First-principles data

Compound & Space group & System & Functional & Remark & Result \\
\hline
SrMgGa4 & P-6m2 & (11-20) surface, 4.4 Å film & r2SCAN+D3(BJ) & doubtful & density of states within about 0.2 eV of the Fermi level 0.563 states/eV per atom \\
ordered PdGe$_{0.5}$Si$_{0.5}$(1 1 0) surface & P4mm & 4.8 Å film & DFT (PBEsol) & - & density of states within about 0.2 eV of the Fermi level 0.194 states/eV per atom \\
Fe3As & P63/mmc & - & DFT-LDA & - & density of states within about 0.2 eV of the Fermi level 1.167 states/eV per atom; spin polarisation near the Fermi level -18.68 %; largest spin moment on one atom 1.804 μB \\
Pt-Cu-Al compound PtCuAl & - & (110) slab, about 8 Å thick, with Ag for the outermost Cu & HISS & - & density of states within about 0.2 eV of the Fermi level 0.299 states/eV per atom \\
calcium ruthenium silicide Ca$_{2}$RuSi$_{2}$ & C2/m & - & DFT (PBEsol) & - & density of states within about 0.2 eV of the Fermi level 0.517 states/eV per atom \\
Nb-Cu compound Nb$_{3}$Cu$_{2}$ & I4/mmm & (1 1 0) facet, 4.6 Å film & DFT (PBEsol) & - & density of states within about 0.2 eV of the Fermi level 1.067 states/eV per atom \\
Ru-Ir-Co compound Ru$_{3}$Ir$_{2}$Co & P-3m1 & (10-10) facet, 6.9 Å film & BEEF-vdW & - & density of states within about 0.2 eV of the Fermi level 1.383 states/eV per atom; spin polarisation near the Fermi level -5.64 %; largest spin moment on one atom 1.577 μB \\
Ca-Zr-Ir-Al compound CaZrIr$_{2}$Al & I-4m2 & (1 0 0) facet, 6.3 Å film & r2SCAN+SOC & doubtful & density of states within about 0.2 eV of the Fermi level 0.522 states/eV per atom \\
Ba-Pd-In-Sn compound BaPdInSn$_{2}$ & I4mm & (1 0 0) facet, 7.3 Å film & r2SCAN meta-GGA & doubtful & density of states within about 0.2 eV of the Fermi level 0.496 states/eV per atom \\
V-Cr compound V$_{7}$Cr & I4/mmm & (1 0 0) facet, 4.2 Å film & DFT (PBEsol) & - & density of states within about 0.2 eV of the Fermi level 1.583 states/eV per atom \\
vanadium silver gallium carbide V$_{4}$AgGaC$_{2}$ & P-6m2 & (11-20) facet, 4.3 Å film & WC & - & density of states within about 0.2 eV of the Fermi level 0.571 states/eV per atom \\
ScSeS & P2$_{1}$ & - & WC & doubtful: the cell's symmetry or starting geometry may have kept it from a lower structure & density of states within about 0.2 eV of the Fermi level 0.000 states/eV per atom \\
Ti-Ru-Rh-Al compound TiRu$_{3}$RhAl$_{3}$ & P4mm & (1 1 0) facet, 8.5 Å film & DFT (PBEsol) & - & density of states within about 0.2 eV of the Fermi level 0.793 states/eV per atom \\
Ti-In-Bi compound Ti$_{5}$InBi$_{2}$ & I4/mcm & (1 0 0) facet, 10.6 Å film & HSE06 hybrid DFT & - & density of states within about 0.2 eV of the Fermi level 0.601 states/eV per atom \\
Ti-Ru compound Ti$_{4}$Ru & R-3m & (11-20) facet, 4.4 Å film & DFT (PBEsol) & - & density of states within about 0.2 eV of the Fermi level 1.663 states/eV per atom \\
MoIr2 & I41/amd & (001) surface, 5.8 Å film & DFT (PBEsol) & - & density of states within about 0.2 eV of the Fermi level 1.387 states/eV per atom \\
Co-Cu-Al compound CoCu$_{2}$Al & R3m & - & r2SCAN meta-GGA & - & density of states within about 0.2 eV of the Fermi level 0.401 states/eV per atom; mean Fermi velocity 4.896 10⁵ m/s; spin polarisation near the Fermi level -9.65 %; largest spin moment on one atom 1.442 μB \\
VSnO4 & I41md & (110) surface, 6.9 Å film & DFT-LDA & - & density of states within about 0.2 eV of the Fermi level 0.310 states/eV per atom; spin polarisation near the Fermi level 35.44 %; largest spin moment on one atom 1.300 μB \\
cobalt(0001) surface & P6/mmm & 6.4 Å film & optPBE-vdW & - & density of states within about 0.2 eV of the Fermi level 1.359 states/eV per atom; spin polarisation near the Fermi level -77.44 %; largest spin moment on one atom 1.718 μB \\
La-Rh-Pt-In compound La$_{3}$RhPt$_{2}$In$_{3}$ & P-62m & - & r2SCAN+SOC & - & density of states within about 0.2 eV of the Fermi level 0.709 states/eV per atom \\
Ba-Pt-Ni-Al compound BaPtNiAl$_{5}$ & Imm2 & (0 1 0) facet, 14.4 Å film & SOGGA & - & density of states within about 0.2 eV of the Fermi level 0.411 states/eV per atom \\
Gd-Cu-Cd compound GdCuCd & P-62m & - & r2SCAN meta-GGA & - & density of states within about 0.2 eV of the Fermi level 0.685 states/eV per atom; spin polarisation near the Fermi level 17.21 %; largest spin moment on one atom 7.256 μB \\
calcium lanthanum palladium germanide CaLaPd$_{4}$Ge$_{2}$ & P-6m2 & (11-20) facet, 6.5 Å film & HSE06 hybrid DFT & - & density of states within about 0.2 eV of the Fermi level 0.320 states/eV per atom \\
niobium nickel germanide NbNiGe & Pnma & (1 0 0) facet, 6.2 Å film & r2SCAN meta-GGA & - & density of states within about 0.2 eV of the Fermi level 1.077 states/eV per atom \\
U-Co-In compound U$_{2}$Co$_{2}$In & P4/mbm & - & DFT-LDA & - & density of states within about 0.2 eV of the Fermi level 1.572 states/eV per atom \\
ordered Hf$_{1.5}$Ti$_{0.5}$BiP & P3m1 & - & GAM & - & density of states within about 0.2 eV of the Fermi level 0.305 states/eV per atom \\
Ir-Co-Al compound Ir$_{2}$CoAl & - & (11-20) slab, about 8 Å thick, with Zn for the outermost Al & DFT (PBEsol) & - & density of states within about 0.2 eV of the Fermi level 1.146 states/eV per atom; spin polarisation near the Fermi level -19.72 %; largest spin moment on one atom 1.504 μB \\
MnGa3 & P42/mnm & (100) surface, 9.2 Å film & r2SCAN meta-GGA & - & density of states within about 0.2 eV of the Fermi level 0.406 states/eV per atom; spin polarisation near the Fermi level 24.83 %; largest spin moment on one atom 4.197 μB \\
Sc-Au-Ga compound Sc$_{2}$AuGa$_{3}$ & P3m1 & - & r2SCAN-L & - & density of states within about 0.2 eV of the Fermi level 0.243 states/eV per atom \\
Li-Au-Sn compound Li$_{2}$AuSn$_{2}$ & I4$_{1}$/amd & (0 0 1) facet, 14.7 Å film & BEEF-vdW & - & density of states within about 0.2 eV of the Fermi level 0.427 states/eV per atom \\
Y-Sc-Ga compound YScGa & P4/nmm & - & DFT (PBEsol) & - & density of states within about 0.2 eV of the Fermi level 1.586 states/eV per atom; shear modulus (Hill average) 21.60 GPa; Young's modulus (Hill average) 58.40 GPa; elastic constant C11 77.52 GPa; elastic constant C12 68.61 GPa; elastic constant C13 50.10 GPa \\
Nb-Ni-Al compound NbNi$_{2}$Al & P6$_{3}$/mmc & (11-20) facet, 10.0 Å film & HSE06 hybrid DFT & - & density of states within about 0.2 eV of the Fermi level 0.417 states/eV per atom \\